HSE06 hybrid DFT run on interstitial O near the interface of monoclinic HfO2(001) on amorphous SiO2, 6.3 Å into the monoclinic HfO2 from interface 1, bonded to 3 Hf + 1 O at charge +2, bonded to 3 Hf at charge -2 (remark: one site in one model; the defect moves or rebonds away from this site; its depth differs with its charge) finished: net spin moment (charge state -2) = 0.00 μB, length of the O atom's shortest bond, to Hf (charge state -2) = 2.014 Å, intrinsic atomic orbital (IAO) charge of the O atom (charge state -2) = -0.74 e
HSE06 hybrid DFT run on Pt_Si–H complex near the interface of HfO2/SiO2 on Si0.75Ge0.25(001) strained to Si, 3.1 Å inside Si0.75Ge0.25 from interface 1, the top Si0.75Ge0.25 (001) surface capped by SiO2 (remark: one site in one model) finished: net spin moment (charge state 0) = 1 μB, largest Hirshfeld spin of one atom, on Pt (charge state 0) = 0.25 μB
HSE06 hybrid DFT run on As dangling bond (backed by two Ga and one Al) with added NH2 near the interface of Al2O3 on As-terminated GaAs(001), within GaAs at 1.0 Å from interface 2, formed by Al2O3 and the lower GaAs(001) surface terminated by arsenic (remark: one site in one model; the passivant also bonds to other atoms) finished: net spin moment (charge state +2) = 0.00 μB
HSE06 hybrid DFT run on an O vacancy near the interface of amorphous ZrO2 on amorphous SiO2, 4.0 Å into the amorphous ZrO2 from interface 2, at a site bonded to 3 Zr (remark: one site in one model) finished: net spin moment (charge state 0) = 0.00 μB, shortest distance across the vacancy, Zr-Zr (charge state 0) = 3.11 Å
HSE06 hybrid DFT run on C on Si's site with added H near the interface of nitrided SiO2 on 4H-SiC(11-20), interface 1, 6.8 Å inside the 4H-SiC (remark: one site in one model; the passivant doesn't stay bonded at the defect) finished: net spin moment (charge state +1) = 0.00 μB
HSE06 hybrid DFT run on arsenic vacancy near the Al2O3/In0.5Ga0.5As(110) interface, 7.1 Å into the In0.5Ga0.5As from interface 1, the upper (110) face of In0.5Ga0.5As against Al2O3, site bonded to 2 Ga + 2 In (remark: one site in one model) finished: net spin moment (charge state -2) = 1 μB, shortest distance across the vacancy, Ga-In (charge state -2) = 2.75 Å, largest Hirshfeld spin of one atom, on In (charge state -2) = 0.22 μB
HSE06 hybrid DFT run on an N vacancy with added H near the interface of Si3N4 on the polar faces of GaN, 1.4 Å into the GaN from interface 1, the Ga face, (0001), of GaN against Si3N4 (remark: one site in one model; the passivant doesn't stay bonded at the defect; the defect moves or rebonds away from this site; its depth differs with its charge) finished: net spin moment (charge state -2) = 0.00 μB, length of the H atom's shortest bond, to N (charge state -2) = 1.022 Å, intrinsic atomic orbital (IAO) charge of the H atom (charge state -2) = 0.31 e